Calculated properties

Crystal  Space group  Case  Method  Result
NpRh2Ge2  I4/mmm  +1.5% biaxial strain in the (110) plane  r2SCAN meta-GGA  magnetization M 0.87 μB/atom
cubic Cs2PF6  Fm-3m, no. 225  -  r2SCAN meta-GGA  bulk modulus B0 18 GPa
alpha-oxygen  C2/m, no. 12  -  r2SCAN+D3(BJ)  average volume per atom 17.8 Å^3/atom
cubic Cs3RbBr4  Im-3m, no. 229  -  DFT-LDA  theoretical electronic band gap 3.98 eV